Computed values

With HSE12, we obtain for the (010) surface of MgCdSSe [Pm] (14.6 Å film) an E_vac − E_VBM of 6.84 eV. Calculations on the (100) surface of O4SiTi [P-421m, tetragonal] (4.4 Å film) with PBEsol+DMFT yield a theoretical band gap E_g of 4.39 eV. Calculations on a neutral missing W atom (next to 4 Ta, 1 V and 9 W) in TaVW4 [P4/mmm, tetragonal] (24-atom cell) with r²SCAN yield an avg. 1NN radial relaxation around the defect (+ outward, − inward) of -0.026 Å and a max. displacement of host atoms of 0.051 Å. Calculations on the (10-10) surface of GaMg2 [P-62m, hexagonal] (9.4 Å film) with r²SCAN yield a WF of 3.30 eV. With MACE-MPA-0 (machine-learned potential), we obtain for AlNi3Ta2 [P63/mmc, hexagonal] a bulk elastic modulus of 187 GPa. Calculations on a neutral Ta self-interstitial in BRu3Ta [Pm-3m, cubic] (40-atom cell) with r²SCAN yield a max. displacement of host atoms of 0.750 Å. Calculations on the (110) surface of MgY2Sc [P4mm] (7.4 Å film) with HISS (remark: doubtful: it includes the strain energy of another functional's geometry) yield a surface energy σ of 1.05 J/m². With BEEF-vdW, we obtain for the (110) surface of CuIr2Zn [P4mm, tetragonal] (7.7 Å film) an electronic DOS in a window of about ±0.2 eV centered on the Fermi energy of 0.728 states/eV per atom. With r²SCAN, we obtain for O5Ti2V [C2/c, monoclinic] a largest atomic spin magnetic moment of 1.990 μB. With LDA, we obtain for the (11-20) surface of As4Ga2In3Sb [R3m, rhombohedral] (8.5 Å film) an E_vac − E_VBM of 5.07 eV. Calculations on a neutral C vacancy (next to 3 Ta and 3 V) in Ta4VCrC4 [R-3m] (40-atom cell) with PBEsol+DMFT yield a maximum long-time d-shell magnetic moment in the paramagnetic phase of 1.405 μB and a highest instantaneous on-site magnetic moment of the d electrons of 2.276 μB. With GGA-PBEsol, we obtain for Cd3Zn2SeTe4 [Cm] a cell volume per atom of 30.4 Å³ per atom.